Computed values

Within PBEsol, the point defect Ge_N in La4NS3Cl3 (space group P6_3mc, no. 186) (1 in 4) is found to have a ΔE_sub of 6.26 eV.

Within optB88-vdW, the point defect Al_Zn in BaAuZn2Si (space group I4mm, no. 107) (1 in 10) (remark: doubtful: it includes the strain energy of another functional's geometry) is found to have a ΔE_sub of -0.30 eV.

The point defect Zr_Hf in HfS3 (space group P2_1/m, no. 11) (1 in 12) was studied in r2SCAN+D3(BJ)-ATM, where its ΔE_sub equals -0.20 eV.

Within HSE06, the point defect Pt_Ga in Ga2Se2Te (space group I4_1md, no. 109) (1 in 16) is found to have a ΔE_sub of 2.25 eV.

Within HSE06, the point defect Zr_Al in high-temperature hexagonal BaAl2O4 (1 in 12) (remark: doubtful: two programs disagree under PBEsol) is found to have a ΔE_sub of 1.69 eV.

The point defect Ge_B in NaBC (space group P-6m2, no. 187) (1 in 12) was studied in r2SCAN, where its ΔE_sub equals 2.81 eV.

The point defect Hf_Ta in TaVAl6 (space group P4/mmm, no. 123) (1 in 4) was studied in MS1 (remark: doubtful: it includes the strain energy of another functional's geometry), where its ΔE_sub equals -0.15 eV.

The point defect Au_Ag in AgGa2Se4 (space group P-42m, no. 111) (1 in 4) was studied in PBEsol, where its ΔE_sub equals 0.25 eV.

The point defect Ba_K in KAcCl4 (space group P4/mmm, no. 123) (1 in 4) was studied in r2SCAN+D4, where its ΔE_sub equals 0.43 eV.

The point defect Mo_V (site 2 of 3) in Ba2V3O9 (space group P2_1, no. 4) (1 in 6) was studied in HSE06 (remark: doubtful: the run may have ended in a false, metastable or unconverged electronic or spin state), where its ΔE_sub equals 2.24 eV.

Within PET-OMat-S (machine-learned potential), the point defect Zn_Hg in Cu2HgGeS2Se2 (space group Fmm2, no. 42) (1 in 4) is found to have a ΔE_sub of -1.05 eV.

As substituting for Ge (7-fold site) in Y2PtAl6Ge4 (space group R-3m) (1 in 16) was studied in r2SCAN (remark: doubtful), where its ΔE_sub equals -0.38 eV.

Within rev-vdW-DF2, the point defect Pb_Bi in Bi2Sb2SeTe5 (space group C2/m, no. 12) (1 in 6) (remark: doubtful: it includes the strain energy of another functional's geometry) is found to have a ΔE_sub of 0.16 eV.

Cl substituting for O in CuSO4 (space group P-42c) (1 in 16) was studied in mBEEF (remark: doubtful: it includes the strain energy of another functional's geometry), where its ΔE_sub equals 1.30 eV.

Li substituting for Mg in BaMgAl3 (space group I-4m2) (1 in 9) was studied in HSE06 (remark: doubtful: it includes the strain energy of another functional's geometry), where its ΔE_sub equals 0.19 eV.

The point defect Fe_Mo (next to 8 Mo) in W3Mo5 (space group Im-3m, no. 229) (1 in 20) was studied in r2SCAN, where its ΔE_sub equals 0.65 eV.

S substituting for P (next to 6 Ru and 3 Ti) in TiRuP (space group P31m) (1 in 9) was studied in r2SCAN, where its ΔE_sub equals 1.06 eV.

Within r2SCAN+D3(BJ), the point defect Sn_V in NaCaVO4 (space group Cmcm, no. 63) (1 in 4) is found to have a ΔE_sub of 7.05 eV.

Within optB88-vdW, Sb substituting for Te (site 1 of 3) in Ga4Al4Te3Se5 (space group P3m1) (1 in 9) (remark: doubtful: it includes the strain energy of another functional's geometry) is found to have a ΔE_sub of 1.21 eV.

O substituting for N (site 4 of 4) in Ta3Nb5C4N4 (space group Cm) (1 in 12) was studied in PBEsol, where its ΔE_sub equals -1.27 eV.

Al substituting for Si in Hf2Si (space group I4/mcm) (1 in 8) was studied in PET-OMat-S (machine-learned potential), where its ΔE_sub equals 1.32 eV.

Nb substituting for Al in PdAl (space group P213) (1 in 16) was studied in MS2 (remark: doubtful: it includes the strain energy of another functional's geometry), where its ΔE_sub equals 1.87 eV.

Within r2SCAN, the point defect Al_Zn in Zr3Pt2PdZn3 (space group P31m, no. 157) (1 in 9) is found to have a ΔE_sub of -0.71 eV.

Within r2SCAN+rVV10, the point defect Cr_Sb in rhombohedral Sb2Te3 (space group R-3m, no. 166) (1 in 14) is found to have a ΔE_sub of -0.56 eV.

In substituting for Pd in TiPdNi4 (space group F-43m) (1 in 4) was studied in r2SCAN, where its ΔE_sub equals -0.45 eV.

The point defect Ra_Cs in Cs2NaFeBr6 (space group I4/mmm, no. 139) (1 in 6) was studied in MS-B86bl (remark: not the ground state; doubtful: it includes the strain energy of another functional's geometry), where its ΔE_sub equals -2.23 eV.

Within PBEsol, the point defect Sc_Pb (site 2 of 2) in Pb3O4 (space group Pbam, no. 55) (1 in 12) is found to have a ΔE_sub of -4.34 eV.

Within vdW-DF-cx, Zn substituting for Ga in Ba4SrGaAl5 (space group P-6m2) (1 in 4) (remark: doubtful: it includes the strain energy of another functional's geometry) is found to have a ΔE_sub of 1.22 eV.

The point defect Nb_Ti in Ti2ZnN MAX phase (1 in 16) was studied in HSE06, where its ΔE_sub equals 0.89 eV.

The point defect Ta_Ti in TiPtCu4 (space group F-43m, no. 216) (1 in 4) was studied in rev-vdW-DF2 (remark: doubtful: it includes the strain energy of another functional's geometry), where its ΔE_sub equals 0.58 eV.

The point defect Mn_Ge in hexagonal GeSb4Te7 (space group P-3m1, no. 164) (1 in 4) was studied in LDA (remark: doubtful: it includes the strain energy of another functional's geometry), where its ΔE_sub equals 0.88 eV.

Within r2SCAN+D3(BJ), the point defect Sn_Sb in Na2ScSbSe4 (space group P2/m, no. 10) (1 in 4) (remark: doubtful: it includes the strain energy of another functional's geometry) is found to have a ΔE_sub of -0.18 eV.